Simulation summary

MgCd2SnO4 (Imm2), at 20 GPa
functional: PET-MAD-S 1.6 (machine-learned potential)
mean atomic volume: 11.8 Å3/atom

Li2O (P42/mnm)
functional: MN15-L
electron effective mass: 0.59 m₀

FeCo5Ga2 (I4/mmm), +2% uniaxial strain along [100]
functional: PBEsol+DMFT
largest paramagnetic-state d-shell local moment at long times: 2.528 μB
largest instantaneous d-shell moment m_inst: 2.756 μB

C10H8ClNO2S (P-1)
functional: rVV10
lowest zone-center optical phonon frequency (negative if imaginary): 30.84 1/cm